DFT results

Au5Si3 (Cmmm) was studied in r²SCAN, where its magnetization M equals 0.0 Bohr magnetons per atom.